First-principles data

PdAg<sub>2</sub>Au<sub>4</sub> (Cmmm, No. 65) / r²SCAN / atomic volume: 17.3 Å³ per atom
C<sub>5</sub>H<sub>5</sub>ClN<sub>2</sub> (P2<sub>1</sub>/c, No. 14) / r2SCAN+SOC / spin splitting ΔE<sub>VB</sub>: 0.00 meV / coefficient α of the SOC-induced valence-band spin splitting: 0.00 eV Å / conduction-band spin splitting Δ<sub>c</sub>: 0.00 meV / linear spin-splitting coefficient of the conduction band: 0.00 eV Å
LaCuNb<sub>2</sub>O<sub>7</sub>Br (P4/mmm, No. 123) / r²SCAN / first-order pressure coefficient of the electronic gap: -1.0 meV/GPa / theoretical hydrostatic deformation potential of the gap (dE_g/dlnV): 0.16 eV / theoretical a<sub>V</sub> (lowest direct gap): -0.88 eV / d(log moment)/d(log volume): 0.47 / K: 154 GPa
Mg<sub>8</sub>Rh<sub>4</sub>B (Fd-3m, No. 227) / r²SCAN / ħω_p (intraband, unscreened): 3.72 eV / localized surface plasmon resonance quality factor −ε<sub>1</sub>/ε<sub>2</sub> at 633 nm: 0.37 / α<sub>s</sub> (opaque sample): 36 % / VLT (10 nm film): 27 % / mean interband ε″ (800–2500 nm): 36